## Rh (metallic rhodium) in Fm-3m, isolated 1.14 nm thick (100) slab, 6 atomic layers, with 6.9 Cl atoms/nm² adsorbed in an ordered layer on the top face
PBEsol on rescaled r²SCAN geometries results
remark: functionals differ widely on its moments
largest local magnetic moment on any atom: 0.00 Bohr magnetons

## β-gallia in C2/m, Nb_Ga center, charge +1, spin 1/2, on the Ga site with 6 O at a mean 2.00 Å, about Cs symmetry, nucleus: Nb with 6 O at 1.97 to 2.14 Å, part of the defect and with the most spin
PBEsol on HSE06 geometries results
net unpaired spin inside the atomic Voronoi polyhedron: 0.701 electrons